Calculated properties

- Cl-terminated Ge(111) (one Cl per top Ge) with 2.4 O per nm² adsorbed, reaction 1/2 O2(g) → O(surface), simulation cell with a 1.25 nm² cross-section parallel to the surface: RPBE//r2SCAN+rVV10 (remark: r2SCAN+rVV10 missed its lab check on metals; a rebuilt layer, which a real surface needn't reach) mean energy of reaction for building up this coverage from zero -1.32 eV, mean ΔE_rxn from 1.6 nm⁻² up to this coverage -1.36 eV
- clean In0.5Ga0.5As(110) surface after uptake of 2.7 Cl atoms/nm², reaction Cl(g) → Cl(surface), simulation cell with a 1.46 nm² cross-section parallel to the surface: HSE06//r2SCAN+rVV10 (remark: r2SCAN+rVV10 missed its lab check on metals; a rebuilt layer, which a real surface needn't reach; the alloy is an ordered stand-in) mean energy of reaction for building up this coverage from zero -3.11 eV
- O-covered 4H-SiC(11-20) (bare starting surface, 29.8 O nm⁻²), reaction O(g) → O(surface), simulation cell with a 1.07 nm² cross-section parallel to the surface: r2SCAN+rVV10 (remark: this method missed its lab check on metals; a rebuilt layer, which a real surface needn't reach) mean energy of reaction for building up this coverage from zero -6.34 eV
- Cl-covered Au(111) at a coverage of 6.9 Cl atoms/nm², starting from the clean surface, reaction Cl(g) → Cl(surface), simulation cell with a 0.87 nm² cross-section parallel to the surface: RPBE//r2SCAN+rVV10 (remark: r2SCAN+rVV10 missed its lab check; a rebuilt layer, which a real surface needn't reach) mean energy of reaction for building up this coverage from zero -1.83 eV
- a-SiO2 (free OH termination) + 2.8 HCl(ads)/nm² in a rearranged geometry, reaction HCl(g) → HCl(surface, split or whole), simulation cell with a 1.45 nm² cross-section parallel to the surface: rev-vdW-DF2//r2SCAN+rVV10 (remark: not checked against measurements; a rebuilt layer, which a real surface needn't reach; its edge-sharing tetrahedra may be unusually reactive; one patch of a glass that a learned potential made) mean energy of reaction for building up this coverage from zero -1.18 eV, mean ΔE_rxn from 1.4 nm⁻² up to this coverage -0.62 eV
- Br-covered Al(100) at a coverage of 3.1 Br atoms/nm², starting from the clean surface, reaction Br(g) → Br(surface), simulation cell with a 1.27 nm² cross-section parallel to the surface: r2SCAN+rVV10 (remark: this method missed its lab check; a rebuilt layer, which a real surface needn't reach) mean energy of reaction for building up this coverage from zero -3.21 eV
- hydroxylated m-ZrO2(001) (7.5 bridging OH/nm²) after adsorption of 0.9 HCl/nm², reaction HCl(g) → HCl(surface, split or whole), simulation cell with a 1.07 nm² cross-section parallel to the surface: RPBE//r2SCAN+rVV10 (remark: not checked against measurements) mean energy of reaction for building up this coverage from zero -0.65 eV
- AlN(0001) surface precovered with 3/4 ML NH2 and 1/4 ML NH3 atop Al, with 4.0 HCl per nm² then adsorbed, reaction HCl(g) → HCl(surface, split or whole), simulation cell with a 1.00 nm² cross-section parallel to the surface: r2SCAN+rVV10 (remark: not checked against measurements; the polar slab has an unscreened field) mean energy of reaction for building up this coverage from zero -1.37 eV, mean ΔE_rxn from 2.0 nm⁻² up to this coverage -1.17 eV
- O-covered Nb(110) at a coverage of 1.1 O atoms/nm², starting from the clean surface, reaction O(g) → O(surface), simulation cell with a 0.92 nm² cross-section parallel to the surface: rev-vdW-DF2//r2SCAN+rVV10 (remark: r2SCAN+rVV10 missed its lab check) mean energy of reaction for building up this coverage from zero -7.96 eV
- β-Si3N4(10-10) terminated by 4.5 NH2 and 4.5 NH per nm², after substitution of 4.5 NH2 per nm² by Br, reaction NH2(surface) + HBr(g) → Br(surface) + NH3(g), simulation cell with a 1.32 nm² cross-section parallel to the surface: r2SCAN+rVV10 (remark: not checked against measurements) mean energy of reaction for building up this coverage from zero 0.00 eV, mean ΔE_rxn from 3.0 nm⁻² up to this coverage 0.11 eV
- initially bare GaAs(110), after adsorbing 3.0 F per nm², reaction F(g) → F(surface), 1.35 nm² cell: r2SCAN+rVV10 (remark: this method missed its lab check on metals; a rebuilt layer, which a real surface needn't reach) mean energy of reaction for building up this coverage from zero -4.50 eV
- Si0.5Ge0.5(100) p(2×2) buckled-dimer surface with 8.2 H atoms nm⁻² adsorbed on the initially clean surface, reaction 1/2 H2(g) → H(surface), simulation cell with a 1.23 nm² cross-section parallel to the surface: rev-vdW-DF2//r2SCAN+rVV10 (remark: r2SCAN+rVV10 missed its lab check on metals; a rebuilt layer, which a real surface needn't reach; one random arrangement of the alloy) mean energy of reaction for building up this coverage from zero -0.54 eV, mean ΔE_rxn from 6.5 nm⁻² up to this coverage -0.03 eV
- clean InP(110) surface after uptake of 2.7 Br atoms/nm², reaction HBr(g) → Br(surface) + 1/2 H2(g), simulation cell with a 1.47 nm² cross-section parallel to the surface: rev-vdW-DF2//r2SCAN+rVV10 (remark: r2SCAN+rVV10 missed its lab check on metals; a rebuilt layer, which a real surface needn't reach) mean energy of reaction for building up this coverage from zero -1.21 eV
- clean GaN(10-10) surface after uptake of 2.0 H atoms/nm², reaction 1/2 H2(g) → H(surface), simulation cell with a 0.99 nm² cross-section parallel to the surface: rev-vdW-DF2//r2SCAN+rVV10 (remark: not checked against measurements) mean energy of reaction for building up this coverage from zero -0.86 eV
- N-covered Ru(10-10) at a coverage of 2.2 N atoms/nm², starting from the clean surface, reaction NH3(g) → N(surface) + 3/2 H2(g), simulation cell with a 0.92 nm² cross-section parallel to the surface: r2SCAN+rVV10 (remark: this method missed its lab check; r2SCAN+rVV10's magnetism here may be an artefact) mean energy of reaction for building up this coverage from zero 0.20 eV
- N-covered Ir(100) at a coverage of 13.6 N atoms/nm², starting from the clean surface, reaction N(g) → N(surface), simulation cell with a 1.18 nm² cross-section parallel to the surface: r2SCAN+rVV10 (remark: this method missed its lab check; a rebuilt layer, which a real surface needn't reach) mean energy of reaction for building up this coverage from zero -4.51 eV
- clean p(2×2)-reconstructed Si(100) surface with asymmetric (buckled) dimers after uptake of 6.8 S atoms/nm², reaction H2S(g) → S(surface) + H2(g), simulation cell with a 1.18 nm² cross-section parallel to the surface: rev-vdW-DF2//r2SCAN+rVV10 (remark: r2SCAN+rVV10 missed its lab check on metals; a rebuilt layer, which a real surface needn't reach) mean energy of reaction for building up this coverage from zero -1.60 eV
- clean TiN(100) surface after uptake of 2.8 I atoms/nm², reaction I(g) → I(surface), simulation cell with a 0.71 nm² cross-section parallel to the surface: rev-vdW-DF2//r2SCAN+rVV10 (remark: not checked against measurements) mean energy of reaction for building up this coverage from zero -2.79 eV
- rearranged form of hydroxylated tetragonal SrTiO3(001), SrO-ended, with OH that bridge two Sr and lattice OH, after adsorbing 0.8 HF per nm², reaction HF(g) → HF(surface, split or whole), 1.21 nm² cell: RPBE//r2SCAN+rVV10 (remark: not checked against measurements; a rebuilt layer, which a real surface needn't reach) mean energy of reaction for building up this coverage from zero -1.32 eV
- hydroxylated bixbyite Y2O3(111), with 3.1 bridging OH per nm², after replacing 1.0 OH per nm² by Br, reaction OH(surface) + 1/2 Br2(g) → Br(surface) + 1/2 O2(g) + 1/2 H2(g), 1.94 nm² cell: HSE06//r2SCAN+rVV10 (remark: not checked against measurements) mean energy of reaction for building up this coverage from zero 0.86 eV
- initially bare α-Al2O3(1-102), after replacing 6.6 O per nm² by S, reaction O(surface) + H2S(g) → S(surface) + H2O(g), simulation cell with a 1.22 nm² cross-section parallel to the surface: r2SCAN+rVV10 (remark: not checked against measurements; a rebuilt layer, which a real surface needn't reach) mean energy of reaction for building up this coverage from zero 0.77 eV, mean ΔE_rxn from 4.1 nm⁻² up to this coverage 0.87 eV
- diamond(111), with one H on each top C atom, after replacing 18.3 H per nm² by Cl, reaction H(surface) + 1/2 Cl2(g) → Cl(surface) + 1/2 H2(g), simulation cell with a 0.88 nm² cross-section parallel to the surface: r2SCAN+rVV10 (remark: this method missed its lab check on metals; a rebuilt layer, which a real surface needn't reach) mean energy of reaction for building up this coverage from zero 1.13 eV
- initially clean monoclinic WO3(001) with 3.7 O atoms per nm² replaced by S, reaction O(surface) + 1/2 S2(g) → S(surface) + 1/2 O2(g), simulation cell with a 1.08 nm² cross-section parallel to the surface: r2SCAN+rVV10 (remark: not checked against measurements) mean energy of reaction for building up this coverage from zero 1.79 eV
- N-covered W(110) at a coverage of 3.5 N atoms/nm², starting from the clean surface, reaction 1/2 N2(g) → N(surface), simulation cell with a 0.85 nm² cross-section parallel to the surface: rev-vdW-DF2//r2SCAN+rVV10 (remark: r2SCAN+rVV10 missed its lab check) mean energy of reaction for building up this coverage from zero -2.07 eV, mean ΔE_rxn from 1.2 nm⁻² up to this coverage -2.13 eV
- clean ZrN(100) surface after uptake of 9.5 O atoms/nm², reaction H2O(g) → O(surface) + H2(g), simulation cell with a 0.84 nm² cross-section parallel to the surface: rev-vdW-DF2//r2SCAN+rVV10 (remark: not checked against measurements; a rebuilt layer, which a real surface needn't reach; the slab may be too thin) mean energy of reaction for building up this coverage from zero -1.43 eV
- MgO(111) pre-hydroxylated to 13.1 bridging OH/nm², with 9.8 OH/nm² subsequently displaced by F, reaction OH(surface) + HF(g) → F(surface) + H2O(g), simulation cell with a 0.92 nm² cross-section parallel to the surface: rev-vdW-DF2//r2SCAN+rVV10 (remark: not checked against measurements) mean energy of reaction for building up this coverage from zero -0.74 eV, mean ΔE_rxn from 6.6 nm⁻² up to this coverage -0.58 eV
- rutile SnO2(110) hydroxylated with 4.7 terminal + 4.7 bridging OH nm⁻², with 7.0 OH nm⁻² exchanged for Br, reaction OH(surface) + 1/2 Br2(g) → Br(surface) + 1/2 O2(g) + 1/2 H2(g), simulation cell with a 1.29 nm² cross-section parallel to the surface: HSE06//r2SCAN+rVV10 (remark: not checked against measurements; sensitive to the slab's thickness) mean energy of reaction for building up this coverage from zero 1.97 eV
- H-covered Rh(100) at a coverage of 27.9 H atoms/nm², starting from the clean surface, reaction 1/2 H2(g) → H(surface), simulation cell with a 1.15 nm² cross-section parallel to the surface: r2SCAN+rVV10 (remark: this method missed its lab check; its electronic state is in doubt; r2SCAN+rVV10's magnetism here may be an artefact) mean energy of reaction for building up this coverage from zero -0.47 eV, mean ΔE_rxn from 20.9 nm⁻² up to this coverage -0.25 eV
- CoSi2(111) with Si–Co–Si trilayer termination and 8.2 Cl atoms nm⁻² adsorbed on the initially clean surface, reaction HCl(g) → Cl(surface) + 1/2 H2(g), simulation cell with a 1.10 nm² cross-section parallel to the surface: r2SCAN+rVV10 (remark: not checked against measurements) mean energy of reaction for building up this coverage from zero -1.41 eV
- initially bare Ag(111), after adsorbing 27.8 O per nm², reaction H2O(g) → O(surface) + H2(g), 0.86 nm² cell: r2SCAN+rVV10 (remark: this method missed its lab check; a rebuilt layer, which a real surface needn't reach; the slab may be too thin) mean energy of reaction for building up this coverage from zero 2.07 eV